Computed values

Al2STe2 [Imm2] was studied in WC, where its V/N equals 28.8 Å^3/atom.
Within PBEsol, SnGe2SSeTe [Cm] is found to have an average bond length from Ge to its 3 closest atoms of 2.644 Å and an average bond length from Sn to its 3 closest atoms of 2.900 Å.
CuAgZnGeS4 [I-4] (on the lattice of CuAgZnSnS4) was studied in PET-OMAD-S (machine-learned potential) (remark: without LO-TO splitting), where its highest-frequency Γ mode without LO–TO splitting equals 324 1/cm.
InGaAl2P4 [P3m1] was studied in HISS, where its calculated minimum direct band gap equals 2.329 eV.
Within N12, LiCaIrH6 (lithium calcium iridium hydride) [F-43m] is found to have a lowest optical-branch frequency at the BZ center (negative for an imaginary mode) of 173.2 1/cm, an ε∞ (isotropic average) of 4.219, a n_avg (long-wavelength limit, mean over directions) of 2.054 and a refractive index difference ne − no of 0.000.
Within PBEsol, Y5InN6 (yttrium indium nitride) [P2/m] (+2.4% (010) biaxial strain, out-of-plane dimension fixed) is found to have a lowest optical-branch frequency at the BZ center (negative for an imaginary mode) of 60.76 1/cm.
AlB2-type chromium diboride ((11-20) biaxial strain, ε = +0.75%) was studied in MACE-MPA-0 (machine-learned potential), where its energy relative to the unstrained structure equals 1.441 meV/atom and its average in-plane normal stress (+ tensile, − compressive) equals 4.009 GPa.
Within LDA, stannous chloride (SnCl2) [C2/m] ((100) biaxial strain, ε = +2.4%) is found to have an energy relative to the unstrained structure of 1.705 meV/atom and an average in-plane normal stress (+ tensile, − compressive) of 0.454 GPa.
magnesium germanium nitride (MgGeN2) [R-3m] ((10-10) biaxial strain, ε = +3%) was studied in PBEsol, where its energy relative to the unstrained structure equals 21.72 meV/atom and its average in-plane normal stress (+ tensile, − compressive) equals 11.58 GPa.
Within PET-MAD-S 1.6 (machine-learned potential), Ca3Cu2 [P-3m1] is found to have a Voigt–Reuss–Hill shear modulus of 13.47 GPa, a Young's modulus E in the Hill approximation of 35.81 GPa, an elastic stiffness constant C11 of 49.81 GPa, an elastic stiffness constant C12 of 28.13 GPa, an elastic stiffness constant C13 of 28.07 GPa and an elastic stiffness constant C33 of 47.41 GPa.
BaNiRuGe2 (barium nickel ruthenium germanide) [F222] was studied in HSE06, where its V/N equals 20.6 Å^3/atom.
Sc3Al3P2O6 [C2/m] was studied in r²SCAN+D3(BJ)-ATM, where its conduction-band effective mass equals 1.87 m0.
Within PET-MAD-S 1.6 (machine-learned potential), Al5Sb3Te3 [Pmm2] is found to have a Voigt–Reuss–Hill shear modulus of 21.06 GPa, a Young's modulus E in the Hill approximation of 53.00 GPa, a Voigt-Reuss-Hill Poisson ratio ν_VRH of 0.258, a polycrystalline longitudinal sound velocity of 3.881 km/s, a polycrystalline transverse sound velocity of 2.215 km/s and a Debye temperature ΘD from the average sound velocity of 233.2 K.
CsRbNa2Ti2O6 [Amm2] (+3.6% uniaxial strain along [100]) was studied in PBEsol, where its calculated minimum direct band gap equals 3.603 eV.
Within PBEsol, Cu3TaSe2STe [Cm] is found to have an ε(0) of 8.2.
Within vdW-DF2, Rb3ICl2F6 [C2/m] (remark: doubtful: it relaxed to a cell whose proportions differ from the given one's by over 8%) is found to have a calculated Eg of 2.00 eV.